Calculated properties

| Formula | System | Theory | Remark | Result |
|---|---|---|---|---|
| gaseous Mo(CO)5(NMe3) | name: pentacarbonyl(trimethylamine)molybdenum | binary-encounter-Bethe (BEB) theory on Hartree-Fock orbitals with an ωB97M-V threshold | not checked against measurements | electron-impact total ionization cross section (TICS) at 8 eV 0.257 Å²; electron-impact total ionization cross section (TICS) at 10 eV 1.41 Å²; electron-impact total ionization cross section (TICS) at 12 eV 2.52 Å²; electron-impact total ionization cross section (TICS) at 15 eV 4.08 Å²; electron-impact total ionization cross section (TICS) at 20 eV 8.46 Å²; electron-impact total ionization cross section (TICS) at 30 eV 17.2 Å² |
| gaseous Al(EtCp) | name: (ethylcyclopentadienyl)aluminium | binary-encounter-Bethe (BEB) theory on G0W0 levels//ωB97X-D3(BJ) | not checked against measurements | electron-impact total ionization cross section (TICS) at 8 eV 0.0561 Å²; electron-impact total ionization cross section (TICS) at 10 eV 1.20 Å²; electron-impact total ionization cross section (TICS) at 12 eV 2.64 Å²; electron-impact total ionization cross section (TICS) at 15 eV 5.15 Å²; electron-impact total ionization cross section (TICS) at 20 eV 9.87 Å²; electron-impact total ionization cross section (TICS) at 30 eV 16.2 Å² |
| gaseous Hf(MeCp)2(OMe) | name: methoxobis(methylcyclopentadienyl)hafnium | binary-encounter-Bethe (BEB) theory on G0W0 levels//ωB97X-D3(BJ) | not checked against measurements | electron-impact total ionization cross section (TICS) at 8 eV 0.911 Å²; electron-impact total ionization cross section (TICS) at 10 eV 2.50 Å²; electron-impact total ionization cross section (TICS) at 12 eV 4.74 Å²; electron-impact total ionization cross section (TICS) at 15 eV 9.22 Å²; electron-impact total ionization cross section (TICS) at 20 eV 18.0 Å²; electron-impact total ionization cross section (TICS) at 30 eV 30.3 Å² |
| gaseous Hf(OiPr)2 | name: diisopropoxohafnium | binary-encounter-Bethe (BEB) theory on G0W0 levels//ωB97X-D3(BJ) | not checked against measurements | electron-impact total ionization cross section (TICS) at 8 eV 0.952 Å²; electron-impact total ionization cross section (TICS) at 10 eV 1.98 Å²; electron-impact total ionization cross section (TICS) at 12 eV 3.22 Å²; electron-impact total ionization cross section (TICS) at 15 eV 5.88 Å²; electron-impact total ionization cross section (TICS) at 20 eV 11.6 Å²; electron-impact total ionization cross section (TICS) at 30 eV 19.4 Å² |
| gaseous Co(CO)2(NO)(OH2) | name: aquadicarbonyl(nitrosyl)cobalt | binary-encounter-Bethe (BEB) theory on Hartree-Fock orbitals with an ωB97M-V threshold | not checked against measurements; its ionization threshold is unsure; Hartree-Fock's electronic state differs from DFT's, so it's rougher; spin-contaminated | electron-impact total ionization cross section (TICS) at 8 eV 0.0561 Å²; electron-impact total ionization cross section (TICS) at 10 eV 0.380 Å²; electron-impact total ionization cross section (TICS) at 12 eV 0.806 Å²; electron-impact total ionization cross section (TICS) at 15 eV 1.44 Å²; electron-impact total ionization cross section (TICS) at 20 eV 3.00 Å² |
| gaseous La(NH2)(NEtMe)2 | name: amidobis(ethylmethylamido)lanthanum | binary-encounter-Bethe (BEB) theory on G0W0 levels//ωB97X-D3(BJ) | not checked against measurements | electron-impact total ionization cross section (TICS) at 8 eV 0.249 Å²; electron-impact total ionization cross section (TICS) at 10 eV 1.57 Å²; electron-impact total ionization cross section (TICS) at 12 eV 3.36 Å²; electron-impact total ionization cross section (TICS) at 15 eV 7.04 Å²; electron-impact total ionization cross section (TICS) at 20 eV 14.3 Å²; electron-impact total ionization cross section (TICS) at 30 eV 24.3 Å² |
| gaseous LaEt2(NH2) | name: amidodiethyllanthanum | binary-encounter-Bethe (BEB) theory on Hartree-Fock orbitals with an ωB97M-V threshold | not checked against measurements | electron-impact total ionization cross section (TICS) at 8 eV 0.115 Å²; electron-impact total ionization cross section (TICS) at 10 eV 1.09 Å²; electron-impact total ionization cross section (TICS) at 12 eV 2.29 Å²; electron-impact total ionization cross section (TICS) at 15 eV 4.47 Å²; electron-impact total ionization cross section (TICS) at 20 eV 8.77 Å²; electron-impact total ionization cross section (TICS) at 30 eV 14.6 Å² |
| gaseous HfCpMe | name: (cyclopentadienyl)(methyl)hafnium | binary-encounter-Bethe (BEB) theory on G0W0 levels//ωB97X-D3(BJ) | not checked against measurements; spin-contaminated | electron-impact total ionization cross section (TICS) at 8 eV 0.973 Å²; electron-impact total ionization cross section (TICS) at 10 eV 2.26 Å²; electron-impact total ionization cross section (TICS) at 12 eV 3.98 Å²; electron-impact total ionization cross section (TICS) at 15 eV 6.75 Å²; electron-impact total ionization cross section (TICS) at 20 eV 11.4 Å²; electron-impact total ionization cross section (TICS) at 30 eV 17.4 Å² |
| gaseous BH(OtBu) | name: (tert-butoxo)hydridoboron | binary-encounter-Bethe (BEB) theory on G0W0 levels//ωB97X-D3(BJ) | not checked against measurements | electron-impact total ionization cross section (TICS) at 8 eV 0.0393 Å²; electron-impact total ionization cross section (TICS) at 10 eV 0.304 Å²; electron-impact total ionization cross section (TICS) at 12 eV 0.568 Å²; electron-impact total ionization cross section (TICS) at 15 eV 1.73 Å²; electron-impact total ionization cross section (TICS) at 20 eV 5.07 Å²; electron-impact total ionization cross section (TICS) at 30 eV 10.1 Å² |
| gaseous Sc(NEtMe)2(OH) | name: bis(ethylmethylamido)(hydroxo)scandium | binary-encounter-Bethe (BEB) theory on Hartree-Fock orbitals with an ωB97M-V threshold | not checked against measurements | electron-impact total ionization cross section (TICS) at 8 eV 0.0850 Å²; electron-impact total ionization cross section (TICS) at 10 eV 0.697 Å²; electron-impact total ionization cross section (TICS) at 12 eV 1.47 Å²; electron-impact total ionization cross section (TICS) at 15 eV 3.64 Å²; electron-impact total ionization cross section (TICS) at 20 eV 9.09 Å²; electron-impact total ionization cross section (TICS) at 30 eV 17.3 Å² |
| gaseous Si(NMe2)(OMe)2 | name: (dimethylamido)dimethoxosilicon | binary-encounter-Bethe (BEB) theory on G0W0 levels//ωB97X-D3(BJ) | not checked against measurements | electron-impact total ionization cross section (TICS) at 8 eV 0.0622 Å²; electron-impact total ionization cross section (TICS) at 10 eV 0.440 Å²; electron-impact total ionization cross section (TICS) at 12 eV 1.12 Å²; electron-impact total ionization cross section (TICS) at 15 eV 2.93 Å²; electron-impact total ionization cross section (TICS) at 20 eV 7.38 Å²; electron-impact total ionization cross section (TICS) at 30 eV 14.1 Å² |
| gaseous Ir(thd)(CO) | name: carbonyl(2,2,6,6-tetramethyl-3,5-heptanedionato)iridium | binary-encounter-Bethe (BEB) theory on G0W0 levels//ωB97X-D3(BJ) | not checked against measurements | electron-impact total ionization cross section (TICS) at 8 eV 0.164 Å²; electron-impact total ionization cross section (TICS) at 10 eV 1.39 Å²; electron-impact total ionization cross section (TICS) at 12 eV 3.03 Å²; electron-impact total ionization cross section (TICS) at 15 eV 7.16 Å²; electron-impact total ionization cross section (TICS) at 20 eV 16.5 Å²; electron-impact total ionization cross section (TICS) at 30 eV 30.0 Å² |